With vdW-DF-cx, we obtain for TaIr in Pmma, orthorhombic an electronic density of states near the Fermi level (within about 0.4 eV) of 0.773 states/eV per atom.
Calculations on Pt$_{2}$NiAl$_{3}$ in P4/mmm, tetragonal with LDA yield an electronic density of states near the Fermi level (within about 0.4 eV) of 0.368 states/eV per atom.
With r²SCAN+SOC, we obtain for ordered Hf$_{2}$Se$_{0.5}$S$_{0.5}$ in P$\bar{6}$m2, hexagonal an electronic density of states near the Fermi level (within about 0.4 eV) of 0.445 states/eV per atom.
With BEEF-vdW, we obtain for W$_{2}$Sn$_{2}$Te$_{3}$S$_{5}$ in P1, triclinic (remark: doubtful: the cells may differ in a second way, such as a distortion that only some of them made, so their differences needn't come from the stated change) an electronic density of states near the Fermi level (within about 0.4 eV) of 0.461 states/eV per atom.
Calculations on neutral B in an interstitial position in V$_{2}$Ru in I4/mmm, tetragonal (27-atom cell) with r2SCAN yield an electronic density of states near the Fermi level (within about 0.4 eV) of 0.801 states/eV per atom.
With optB88-vdW+U, we obtain for Cu-site Au in GdAgCu$_{4}$ in F$\bar{4}$3m, cubic (1 in 16) an electronic density of states near the Fermi level (within about 0.4 eV) of 0.449 states/eV per atom, a DOS spin polarization near E$_{F}$ of -4.24 %, a total spin magnetic moment of the cell of 29.18 μB and a largest atomic spin magnetic moment of 6.918 μB.
With r2SCAN, we obtain for Y$_{2}$RhPd in P4/mmm, tetragonal an electronic density of states near the Fermi level (within about 0.4 eV) of 0.533 states/eV per atom.
Calculations on LiMoOsAl in F$\bar{4}$3m, cubic with revTPSS yield an electronic density of states near the Fermi level (within about 0.4 eV) of 0.220 states/eV per atom.
With HSE06, we obtain for a neutral Pt vacancy (next to 4 Al, 4 Mn and 4 Ti) in Ti2MnPt2PdAl2 in P-4m2 (32-atom cell) an electronic density of states near the Fermi level (within about 0.4 eV) of 0.343 states/eV per atom.
Calculations on Ti5Ga3 in C2/c with HISS yield an electronic density of states near the Fermi level (within about 0.4 eV) of 0.378 states/eV per atom, a DOS spin polarization near E$_{F}$ of 14.04 % and a largest atomic spin magnetic moment of 0.779 μB.
Calculations on Nb$_{5}$Te$_{4}$ in I4/m, tetragonal with r2SCAN yield an electronic density of states near the Fermi level (within about 0.4 eV) of 0.610 states/eV per atom.
With r2SCAN, we obtain for Al substituting for Ga (8-fold site) in La2YPt4Ga3 in C222 (1 in 9) an electronic density of states near the Fermi level (within about 0.4 eV) of 0.624 states/eV per atom.
Calculations on Ni substituting for Ru (8-fold site) in Y3NbRu4 in P4/mmm (1 in 16) with PBEsol yield an electronic density of states near the Fermi level (within about 0.4 eV) of 0.523 states/eV per atom.
With PBEsol, we obtain for a neutral H interstitial in Sc2Se in P-3m1 (27-atom cell) an electronic density of states near the Fermi level (within about 0.4 eV) of 1.032 states/eV per atom.
Calculations on a neutral Pd-on-Al antisite defect in ordered PdIn$_{0.75}$Al$_{0.25}$ in P4/mmm, tetragonal (32-atom cell) with HSE06 yield an electronic density of states near the Fermi level (within about 0.4 eV) of 0.282 states/eV per atom.
With PBEsol, we obtain for Ba2Mg3AlGe4 in P-4m2 an electronic density of states near the Fermi level (within about 0.4 eV) of 0.211 states/eV per atom.